{"formula": "CaAlC2", "sg": "R-3m", "xc": "r²SCAN", "theoretical least direct gap [eV]": 2.15}
{"formula": "polylithionite-1M (KLi₂AlSi₄O₁₀F₂)", "sg": "C2", "xc": "r2SCAN+rVV10", "net moment [μB per atom]": 0.00}
{"formula": "Nb₂HgZn₂Al₂Si₂", "sg": "Amm2", "xc": "r²SCAN", "energy of formation [eV per atom]": -0.28}
{"formula": "GdBi3O6", "sg": "R-3m", "xc": "r2SCAN+rVV10", "energy of formation [eV per atom]": -1.79}
{"formula": "Ir2Zn3Sn5", "sg": "P4/mmm", "xc": "r²SCAN", "volume [Å³ per atom]": 20.1}
{"formula": "InGa₂Ge₃", "sg": "Cm", "xc": "r²SCAN", "density [g/cm³]": 5.72, "energy above competing phases [meV/atom]": 44, "cohesive energy [eV/atom]": 3.24, "states at Fermi level [per eV per atom]": 0.20}
{"formula": "AuBS₂", "sg": "I4̄2d", "xc": "r²SCAN", "density [g/cm³]": 7.05, "energy above competing phases [meV/atom]": 225, "cohesive energy [eV/atom]": 4.01}
{"formula": "Ge5C2F2", "sg": "P-3m1", "xc": "r2SCAN+rVV10", "density [g/cm³]": 4.38, "energy above competing phases [meV/atom]": 109, "cohesive energy [eV/atom]": 4.80, "states at Fermi level [per eV per atom]": 0.03}